Compound, Case, Functional, Remark, Result
"4H-SiC:Al (P63mc, 1.56% of Si sites, [Al] = 7.6×10²⁰ cm⁻³)", "charge-neutral periodic doping, hexagonal site bonded to 4 carbon atoms, cell fixed to the undoped r2SCAN lattice, dopant site symmetry 3m, no spin-orbit interaction", HSE06 on r2SCAN geometries, "not checked against measurements; another form is close in energy, and other methods may prefer it", Fermi level below the valence band edge (undoped host with as many holes in jellium) 0.149 eV
"GaAs (001) (clean, c(4x4) alpha phase)", "reaction PH3(g) → PH2* + H* (dissociative adsorption; PH2 goes to the Ga atom and H to the As atom) at the two atoms of one dimer (bare Ga and bare As), for the centre dimer of a block in a cell of 1.28 nm²", rev-vdW-DF2//r2SCAN+rVV10, not checked against measurements, adsorption energy before reaction (negative if bound) -0.63 eV; reaction energy (from the separated reactants to the product) -0.30 eV
bare tungsten(110), "HfCl4 adsorbed on a full inhibitor layer of 1-hexyne (bound by BuCCH → C6H9* + ½ H2; 5.4 per nm²), slab cell with a surface area of 1.48 nm²", transition-state theory on r2SCAN+rVV10, not checked against measurements; with estimated vibrations, log10 of the rate constant of molecular desorption in s⁻¹ (150 °C) 12.5
SiH2Cl2(ads) → SiHCl2(ads) + H(ads) on Si-terminated CoSi2(111), -, optB88-vdW//rev-vdW-DF2, the same calculation in rev-vdW-DF2 missed its lab check; the saddle is mainly another motion than the bond's breaking, activation barrier from the adsorbed reactant 0.40 eV; energy of the transition state relative to the gas-phase reactant -0.04 eV